At the DFT-HSE06 level, Al7P2Bi3Sb2 (#8) shows a computed smallest direct gap of 0.748 eV.
According to DFT (LDA), W2S3Se (#8) has a computed smallest direct gap of 1.551 eV.
At the DFT-HSE06 level, PbNbNO2 (#123) (at 6 GPa) shows a computed smallest direct gap of 0.550 eV.
According to DD-r2SCANH, KAlTe2 (#71) has a computed smallest direct gap of 3.163 eV.
At the r2SCANh level, Cs3BiAs6Se12 (#147) shows a computed smallest direct gap of 2.562 eV.
At the HSE06@PBE level, SnO2 (Fd-3m) (+1.5% shear strain between [110] and [001]) shows a computed smallest direct gap of 3.606 eV. Measurements on SnO2 (P42/mnm) find a band gap of 3.5 eV (n-type electrode).
According to DFT-HSE06, Cs2CdSi (#63) has a computed smallest direct gap of 0.514 eV and a hole mass (harmonic mean over directions) of 0.563 m_e.
According to HSE06+D3, C7H8N4S (#4) (at 2 GPa) has a computed smallest direct gap of 3.652 eV.
According to DFT-HSE06, CsGeSbBr6 (P312) has a computed smallest direct gap of 3.523 eV, a shear modulus (Hill average) of 3.75 GPa, a Young's modulus (Hill average) of 10.07 GPa, an elastic constant C11 of 19.59 GPa, an elastic constant C12 of 11.83 GPa and an elastic constant C13 of 7.40 GPa.
According to DSH, 1T-platinum disulphide (biaxial ε_∥ = +2%, (10-10) plane) has a computed smallest direct gap of 1.531 eV.
At the r2SCAN+D3(BJ) level, C4H4N2O3 (#2) (at 6 GPa) shows a computed smallest direct gap of 2.691 eV.
At the PBE0 level, Bi2Te3 (P-3m1) (+1% biaxial strain in the (0001) plane) shows a computed smallest direct gap of 1.597 eV. Experimentally, unstrained Bi2Te3 (R-3m) has a smallest direct gap of 0.18 eV.
At the DFT-r2SCAN level, γ-selenious anhydride ([001], [100] shear strain component = +1.8%) shows a computed smallest direct gap of 4.208 eV.
According to B1WC, Sb2Se2Te (#160) ([11-20], [1-100] shear strain component = +1.5%) has a computed smallest direct gap of 0.851 eV.
At the DFT-HSE06 level, BaGa2P2O7 (#155) (lattice fixed to that of BaGa2B2O7) (remark: doubtful: a control may not isolate what it is meant to, or may not be quite as described) shows a computed smallest direct gap of 5.443 eV and a hole mass (harmonic mean over directions) of 1.758 m_e.
According to HSEsol, B2Al4Sb3As3 (P3m1) has a computed smallest direct gap of 0.629 eV.
According to DFT-PBEsol, Cu3NO3Se (#161) has a computed smallest direct gap of 0.590 eV.
At the evGW0@PBEsol level, CuGaSnSe4 (I-4) shows a computed smallest direct gap of 1.398 eV.
According to DFT-HSE06, Ba3ZrTi2O9 (#25) (at 3 GPa) has a computed smallest direct gap of 3.964 eV.
At the DFT-HSE06 level, CaBi2GeO6 (#146) shows a computed smallest direct gap of 4.268 eV and a median energy of the optical transitions of 7.359 eV.
According to HSE06+D3, GaSCl (#160) (lattice fixed to that of AlSCl) has a computed smallest direct gap of 4.008 eV, a shear modulus (Hill average) of 12.97 GPa, a Young's modulus (Hill average) of 32.92 GPa, an elastic constant C11 of 94.76 GPa, an elastic constant C12 of 26.93 GPa and an elastic constant C13 of 4.00 GPa.
According to DFT-HSE06, Sn4SiCGe4 (#1) (at 3 GPa) has a computed smallest direct gap of 0.745 eV.
According to DFT-HSE06, IrI3 (iridium triiodide) (#162) has a computed smallest direct gap of 2.342 eV.
At the DFT-HSE06 level, Sn3Ge2Si7 (#156) shows a computed smallest direct gap of 0.726 eV.